Calculated properties

monoclinic hafnium dioxide (P21/c, monoclinic), N–Ba complex (N_{O}–Ba_{Hf}), charge +2, spin 1/2, on the O site with 3 Hf at a mean 2.08 Å, about C1 symmetry, nucleus: Hf with 7 O at 2.06 to 2.23 Å and 1 N at 2.67 Å, 2.67 Å from the atom with the most spin / PBEsol on HSE06 geometries / net spin on the atom (in its Voronoi cell): 0.020 electrons
4H-carborundum, Rh interstitial (Rh_{i}), 4H polytype, charge +2, spin 1/2, about Cs symmetry, nucleus: Si with 4 C at 1.85 to 1.94 Å, 2.65 Å from the atom with the most spin / DD-PBE0 on HSE06 geometries / net spin on the atom (in its Voronoi cell): 0.006 electrons